{"compound": "ZrAl4C4", "space_group": "P-3m1", "method": "r2SCAN", "real part of the dielectric constant at a wavelength of 633 nm": 6.0, "ε_2 at 633 nm": 9.7}
{"compound": "AgI2Br4", "space_group": "P1", "method": "r2SCAN+rVV10", "real part of the dielectric constant at a wavelength of 633 nm": 1.2, "ε_2 at 633 nm": 17}
{"compound": "TbCo4B", "space_group": "P6/mmm", "method": "r2SCAN", "real part of the dielectric constant at a wavelength of 633 nm": -5.8, "ε_2 at 633 nm": 23}
{"compound": "Ta3Mo2Pd", "space_group": "P4/mmm", "method": "r2SCAN", "real part of the dielectric constant at a wavelength of 633 nm": 4.1, "ε_2 at 633 nm": 38}
{"compound": "Ba2SiN2", "space_group": "Cmce", "method": "r2SCAN", "real part of the dielectric constant at a wavelength of 633 nm": 5.5, "ε_2 at 633 nm": 2.8}
{"compound": "Ag6Au5Zn", "space_group": "Immm", "method": "r2SCAN", "real part of the dielectric constant at a wavelength of 633 nm": -16, "ε_2 at 633 nm": 2.9}
{"compound": "Y3Au5", "space_group": "P-62m", "method": "r2SCAN", "real part of the dielectric constant at a wavelength of 633 nm": -2.7, "ε_2 at 633 nm": 8.8}
{"compound": "Pu5Ir3", "space_group": "I4/mcm", "method": "r2SCAN", "real part of the dielectric constant at a wavelength of 633 nm": -0.23, "ε_2 at 633 nm": 27}
{"compound": "YHf5N6", "space_group": "C2/m", "method": "r2SCAN", "real part of the dielectric constant at a wavelength of 633 nm": -13, "ε_2 at 633 nm": 1.4}
{"compound": "Ag2SnBi", "space_group": "Pbcm", "method": "r2SCAN+rVV10", "real part of the dielectric constant at a wavelength of 633 nm": -22, "ε_2 at 633 nm": 17}
{"compound": "EuMn4Al8", "space_group": "I4/mmm", "method": "r2SCAN", "real part of the dielectric constant at a wavelength of 633 nm": 0.69, "ε_2 at 633 nm": 15}
{"compound": "Sc6AlSn2", "space_group": "P-62m", "method": "r2SCAN", "real part of the dielectric constant at a wavelength of 633 nm": -2.2, "ε_2 at 633 nm": 18}
{"compound": "BaMg5In7", "space_group": "Imm2", "method": "r2SCAN", "real part of the dielectric constant at a wavelength of 633 nm": -18, "ε_2 at 633 nm": 28}
{"compound": "CuAu5", "space_group": "Cmmm", "method": "r2SCAN", "real part of the dielectric constant at a wavelength of 633 nm": -8.5, "ε_2 at 633 nm": 4.9}
{"compound": "Lu2Fe2O7", "space_group": "Fd-3m", "method": "r2SCAN+U", "real part of the dielectric constant at a wavelength of 633 nm": 3.1, "ε_2 at 633 nm": 2.9}
{"compound": "YbLu2Po4", "space_group": "P2/m", "method": "r2SCAN+rVV10", "real part of the dielectric constant at a wavelength of 633 nm": 12, "ε_2 at 633 nm": 1.1}
{"compound": "ZrRh2Pt", "space_group": "P4/mmm", "method": "r2SCAN", "real part of the dielectric constant at a wavelength of 633 nm": 6.9, "ε_2 at 633 nm": 17}
{"compound": "LaAu12Al6", "space_group": "R-3m", "method": "r2SCAN", "real part of the dielectric constant at a wavelength of 633 nm": -18, "ε_2 at 633 nm": 19}
{"compound": "SrLa2AlN", "space_group": "P4/mmm", "method": "r2SCAN+rVV10", "real part of the dielectric constant at a wavelength of 633 nm": 0.61, "ε_2 at 633 nm": 19}
{"compound": "MnFe3B4", "space_group": "Pmm2", "method": "r2SCAN", "real part of the dielectric constant at a wavelength of 633 nm": 1.4, "ε_2 at 633 nm": 20}
{"compound": "Sc5Ni2PtIn2", "space_group": "P4/mbm", "method": "r2SCAN", "real part of the dielectric constant at a wavelength of 633 nm": -0.68, "ε_2 at 633 nm": 16}
{"compound": "LaAg3Ga3", "space_group": "P21/m", "method": "r2SCAN", "real part of the dielectric constant at a wavelength of 633 nm": -4.5, "ε_2 at 633 nm": 21}
{"compound": "Ta3C2", "space_group": "P-3m1", "method": "r2SCAN", "real part of the dielectric constant at a wavelength of 633 nm": 3.3, "ε_2 at 633 nm": 25}
{"compound": "La2ZnSn2", "space_group": "C2/m", "method": "r2SCAN", "real part of the dielectric constant at a wavelength of 633 nm": 6.7, "ε_2 at 633 nm": 21}